- Ba2ZrPbO6 (No. 123): PET-OMat-S (machine-learned potential) (remark: without LO-TO splitting) highest Γ-point phonon frequency 685 cm⁻¹